Relaxed structures from a DFT study of the etch step SF6(g) → 2 F (each on 1 Ni) + SF4 (on 1 Ni), where the SF4 is held only through its F, with no bond from its S to the surface (SF6 breaking its S-F bond) on bare NiO(100)

They can include metastable forms and reference structures, such as a clean host or a free molecule. Learned potentials proposed many of the starting structures, and made any amorphous part.

A slab (F6Ni48O48S, net moment 2 μB), relaxed in r2SCAN+rVV10 with the first 32 atoms held:
103
Lattice="11.7369 0 0 0 11.7369 0 0 0 22.5" pbc="T T F"
O 1.479 1.464 6
O 4.413 1.464 6
O 7.348 1.464 6
O 10.282 1.464 6
Ni 0.016 2.931 6.016
Ni 2.951 2.931 6.016
Ni 5.885 2.931 6.016
Ni 8.819 2.931 6.016
O 1.479 4.398 6
O 4.413 4.398 6
O 7.348 4.398 6
O 10.282 4.398 6
Ni 0.016 5.865 6.016
Ni 2.951 5.865 6.016
Ni 5.885 5.865 6.016
Ni 8.819 5.865 6.016
O 1.479 7.332 6
O 4.413 7.332 6
O 7.348 7.332 6
O 10.282 7.332 6
Ni 0.016 8.799 6.016
Ni 2.951 8.799 6.016
Ni 5.885 8.799 6.016
Ni 8.819 8.799 6.016
O 1.479 10.266 6
O 4.413 10.266 6
O 7.348 10.266 6
O 10.282 10.266 6
Ni 0.016 11.733 6.016
Ni 2.951 11.733 6.016
Ni 5.885 11.733 6.016
Ni 8.819 11.733 6.016
Ni 1.466 1.455 8.028
O 2.927 2.922 8.042
O 5.872 2.937 8.042
O 0.007 8.798 8.044
O 2.935 8.804 8.05
O 8.795 8.792 8.048
Ni 1.465 10.279 8.05
Ni 10.269 10.265 8.049
O 0.007 0.005 8.053
O 2.876 0.04 8.05
Ni 4.402 1.463 8.054
Ni 7.335 1.462 8.058
Ni 10.276 1.465 8.06
O 0.052 2.874 8.05
O 8.799 2.935 8.053
Ni 1.465 4.394 8.054
Ni 4.403 4.397 8.056
Ni 7.338 4.4 8.055
Ni 10.274 4.388 8.059
O 2.939 5.872 8.053
O 5.864 5.864 8.056
O 8.802 5.865 8.054
O 11.734 5.862 8.052
Ni 1.466 7.332 8.057
Ni 4.401 7.338 8.057
Ni 7.333 7.331 8.054
Ni 10.273 7.331 8.06
O 5.865 8.799 8.055
Ni 4.396 10.277 8.06
Ni 7.332 10.267 8.059
O 5.862 11.733 8.053
O 8.791 11.732 8.054
O 1.467 1.468 9.916
O 4.439 1.52 10.04
O 1.445 10.217 10.028
O 10.248 10.196 10.04
Ni 8.791 -0.001 10.106
O 7.277 1.485 10.101
O 10.203 1.454 10.063
Ni 2.907 2.925 10.099
Ni 5.854 2.935 10.098
Ni 8.801 2.922 10.107
O 1.5 4.441 10.058
O 4.419 4.366 10.093
O 7.296 4.377 10.102
O 10.243 4.428 10.072
Ni 11.729 5.842 10.109
Ni 2.917 5.874 10.097
Ni 5.851 5.87 10.102
Ni 8.791 5.861 10.097
O 4.386 7.326 10.112
O 7.323 7.324 10.099
O 10.289 7.344 10.096
O 1.421 7.357 10.103
Ni 2.917 8.814 10.097
Ni 5.847 8.804 10.104
Ni 8.779 8.798 10.095
Ni 11.718 8.806 10.108
O 4.405 10.26 10.076
O 7.313 10.28 10.108
Ni 5.83 11.73 10.11
Ni 11.685 11.72 10.206
Ni 2.891 0.001 10.285
Ni 11.729 2.929 10.251
F 2.961 0.225 12.13
F 0.207 2.943 12.125
F 11.514 11.523 12.123
S 0.972 1.067 13.186
F 11.412 1.372 14.005
F 1.864 2.029 14.097
F 1.311 11.55 14.067
